crystal & symmetry & functional & second-order elastic constant C$_{33}$ [GPa] & second-order elastic constant C$_{44}$ [GPa] & second-order elastic constant C$_{66}$ [GPa] \\
\hline
CrAs & Pnma & LAK & 140 & 95.1 & 57.4 \\
forsterite (Mg$_2$SiO$_4$) & - & RPBE & 280 & 68.5 & 53.5 \\